Within r2SCAN+U+rVV10 shifted to the HSE06 gap, Cs3SrMn2Br9 (P-3m1) is found to have a refractive index at long wavelengths of 1.81, an electronic permittivity of 3.28, a refractive index at 589 nm of 1.85, a birefringence at long wavelengths of 0.000, a birefringence at 589 nm of 0.000 and a Abbe number of 30.

Within r2SCAN+U shifted to the HSE06 gap, MoO(PO4) (Pnma) is found to have a refractive index at long wavelengths of 1.97, an electronic permittivity of 3.87, a refractive index at 589 nm of 2.04, a birefringence at long wavelengths of 0.204, a birefringence at 589 nm of 0.233 and an onset of direct absorption at 1 per μm of 2.92 eV.